According to DFT (r2SCAN), the Zr-Ir-Cu compound Zr2IrCu (P21/m, #11) has an electric field gradient (EFG) V_zz at iridium nuclei of 28.2 ×10²¹ V/m², an EFG asymmetry parameter η at the Ir site of 0.48, a magnitude of the Ir quadrupole coupling constant of 556 MHz and a position of the highest-frequency peak in the iridium NQR spectrum of 288 MHz. According to HSE06 + SOC, p-type carriers in SbAsTe3 (C2/m, #12) has a peak thermoelectric power factor per relaxation time at 600 K for a thermopower magnitude of 100 μV/K or more of 37 ×10¹⁰ W/(m K² s). According to r2SCAN + SOC, CdS (P63mc) has an intrinsic Seebeck coefficient along the c axis at 900 K of -739 uV/K. At the r2SCAN + SOC level, the Mn-Fe compound MnFe5 (Amm2, #38) shows a magnetocrystalline anisotropy energy per unit volume of 0.027 MJ/m³ and a magnetocrystalline energy of 0.0021 meV per magnetic atom. According to r2SCAN+rVV10, glassy antimony-tellurium-selenium (33 at.% Sb, 22 at.% Te and 45 at.% Se) has a CN_avg of 2.440. According to DFT (r2SCAN), the Mo-Mn-Pt compound MoMnPt2 (P4/mmm, #123) has an electric field gradient (EFG) V_zz at molybdenum nuclei of -0.33 ×10²¹ V/m², a magnitude of the Mo quadrupole coupling constant of 0.174 MHz and a position of the highest-frequency peak in the molybdenum NQR spectrum of 0.052 MHz. According to DFT (r2SCAN), Mg8Ir2Au (C2/m) has a magnitude of the Au quadrupole coupling constant of 211 MHz and a position of the highest-frequency peak in the gold NQR spectrum of 121 MHz. According to r2SCAN with HSE06 band edges, a Fe atom occupying a Sr lattice site in rock-salt SrO has a (2+/3+) thermodynamic transition level above the valence band edge of 0.15 eV. According to r2SCAN with HSE06 band edges, Cl on O's site in Ba2ScO3F (I4mm) (site 2a at 0 0 0.48) (remark: further charges may be stable) has a (0/1+) thermodynamic transition level below the conduction band edge of 0.29 eV. According to HSE06 + SOC, p-type carriers in inverse spinel Ga2MgO4 (Imma, #74) has a maximum power factor divided by relaxation time at 300 K of 21 ×10¹⁰ W/(m K² s), a maximum power factor divided by relaxation time at 600 K of 47 ×10¹⁰ W/(m K² s) and a maximum power factor divided by relaxation time at 900 K of 61 ×10¹⁰ W/(m K² s). At the r2SCAN + SOC level, the V-Pd-Pt compound VPdPt (Cmcm, #63) shows a magnetocrystalline anisotropy energy per unit volume of 0.43 MJ/m³ and a magnetocrystalline energy of 0.12 meV per magnetic atom. At the HSE06 + SOC level, p-type carriers in CdCu2GeSe2S2 (Fmm2, #42) shows a thermoelectric power (TEP) at 900 K with doping of 1e+18 per cubic centimetre of 722 uV/K, a thermoelectric power (TEP) at 900 K with doping of 1e+19 per cubic centimetre of 528 uV/K, a thermoelectric power (TEP) at 900 K with doping of 1e+20 per cubic centimetre of 335 uV/K and a thermoelectric power (TEP) at 900 K with doping of 1e+21 per cubic centimetre of 165 uV/K. At the DFT (r2SCAN) level, Cu2CeLaO2Te2 (Pm, #6) shows an electron occupation of the 4f subshell per cerium atom of 1.2, a VBM-referenced center of mass of the occupied Ce 4f partial DOS of -0.47 eV, an electron occupation of the 3d subshell per copper atom of 9.8, a VBM-referenced center of mass of the occupied Cu 3d partial DOS of -2.96 eV, an electron occupation of the 2p subshell per oxygen atom of 4.7 and a VBM-referenced center of mass of the occupied O 2p partial DOS of -4.63 eV. At the hybrid DFT (HSE06) level, a Ru atom occupying a Si site in glassy SiN1.333 (mean over sites) (remark: this method failed its lab check in oxides; a learned potential made the glass; only 3 of 6 sites gave a value) shows an Anderson effective correlation energy U for the +1 charge state of 0.72 eV. According to r2SCAN+rVV10, monoclinic La2Si2O7(001) on rhombohedral PrAlO3(10-11) has an interfacial work of separation of 2.06 J/m2 and an interface dipole of 1.78 eV. At the DFT (r2SCAN) level, EuIrSn2 (Cmcm) shows an electric field gradient (EFG) V_zz at iridium nuclei of -9.76 ×10²¹ V/m² and an EFG asymmetry parameter η at the Ir site of 0.89. According to DD-RSH-CAM, a vanadium atom occupying a Si lattice site in Si2ON2 (Cmc21, #36) (remark: this method failed its lab check on such levels) has a (0/1+) thermodynamic transition level above the valence band edge of 1.86 eV and a (2−/1−) thermodynamic transition level below the conduction band edge of 0.86 eV. According to r2SCAN + SOC, the Cr-Pt-Au compound Cr2Pt9Au (P4/mmm, #123) has a magnetocrystalline anisotropy energy per unit volume of -1.68 MJ/m³ and a magnetocrystalline energy of -0.95 meV per magnetic atom. At the r2SCAN with HSE06 band edges level, the S self-interstitial in MgZnS2 (magnesium zinc sulfide) (P-4m2, #115) shows a (2−/0) thermodynamic transition level below the conduction band edge of 0.73 eV. According to r2SCAN + SOC, MnPS3 (C2/m, #12) has a m_orb(Mn) for M ∥ [0.52 0 1] of 0.005 Bohr magnetons and a Mn orbital moment for magnetization along the b axis of 0.006 Bohr magnetons. According to hybrid DFT (HSE06), a complex of the H interstitial and a Re atom occupying a Mo lattice site in molybdenite (MoS2) (P63/mmc, #194) has a metastable (1+/2+) thermodynamic transition level above the valence band edge of 0.31 eV and a metastable (0/1+) thermodynamic transition level above the valence band edge of 0.27 eV. According to r2SCAN with HSE06 band edges, the Mg self-interstitial in MgBeSe2 (magnesium beryllium selenide) (I-42d, #122) (remark: further charges may be stable) has an E_ZPL (hole capture, initial charge 0) of 2.41 eV, a d_FC (hole capture, initial charge state 0) of 0.74 eV, a ⟨ħω⟩ (h⁺ capture, initial q = 0) of 42 meV, a lower limit on the Huang–Rhys factor for hole capture by a center of charge 0 of 17.6, a classical activation energy for non-radiative capture of a hole by the defect with charge 0 of 0.96 eV and a photoluminescence peak energy for radiative recombination of a valence-band hole with the defect in charge state 0 of 1.68 eV. According to DFT (r2SCAN), c-Zr3N4 (I-43d, #220) (at 600 K) has a 50% quantile of the κ_L-weighted phonon frequency distribution of 103 cm^-1. At the DFT (r2SCAN) level, FeBON (Pmc21) shows a VBM-referenced center of mass of the occupied Fe 3d partial DOS of -3.32 eV, a VBM-referenced center of mass of the occupied B 2p partial DOS of -7.36 eV and a VBM-referenced center of mass of the occupied O 2p partial DOS of -6.34 eV. At the HSE06 + SOC level, the Si0.90625Sn0.09375–Si0.5Ge0.5 heterointerface on a (001) Si0.25Ge0.75 substrate (remark: the electron barrier from the first layer into the second missed its lab check) shows a conduction band offset ΔE_c (positive if lower in Si0.90625Sn0.09375) of 0.216 eV, a valence band offset ΔE_v (positive if lower in Si0.5Ge0.5) of -0.193 eV and a theoretical E_g(Si0.90625Sn0.09375) of 0.804 eV. According to r2SCAN+rVV10 with HSE06 band edges, monoclinic Ta2O5(100)/cubic PbTe(111) (remark: this method missed its lab check) has a conduction band offset ΔE_c (positive if lower in PbTe) of 0.28 eV. At the hybrid DFT (HSE06) level, Ce2PaO6 (P-3m1) shows a maximum absolute local magnetic moment on Ce (atomic-sphere integration) of 0.51 Bohr magnetons. At the r2SCAN+rVV10 with HSE06 band edges level, Rh(001) bonded to orthorhombic perovskite-structured YAlO3(010) shows an n-type Schottky barrier height of 3.76 eV. At the DFT (r2SCAN) level, RuSi4P4 (P1, #1) shows a P rms displacement from equilibrium along a, ⟨u_a²⟩^(1/2), at 298 K of 0.065 Å, an rms displacement of P along the b axis at 298 K of 0.064 Å and a √⟨u_c²⟩ of P at 298 K of 0.064 Å. At the DFT (r2SCAN) level, a neutral vacant Si site in Fe2AlSi (iron aluminum silicide) (P4/mmm, #123) (Si-rich) shows an E_form of 1.48 eV. At the DFT (r2SCAN) level, the Ti-Cu-Au compound TiCuAu2 (Pmmn, #59) shows an electric field gradient (EFG) V_zz at gold nuclei of 6.42 ×10²¹ V/m², an EFG asymmetry parameter η at the Au site of 0.10, a magnitude of the Au quadrupole coupling constant of 84.9 MHz and a position of the highest-frequency peak in the gold NQR spectrum of 42.5 MHz. According to DFT (r2SCAN), a neutral vacant Al site in Fe3Al2Ge (iron aluminum germanide) (P63/mmc, #194) (Al-rich) (remark: ends as another defect, in which one Fe atom has moved into the empty site) has an E_form of 1.63 eV.